Calculated properties

1. orthorhombic NbV₂C (space group Cmcm, No. 63): PET-OMAD-S (machine-learned potential) bulk modulus 235 GPa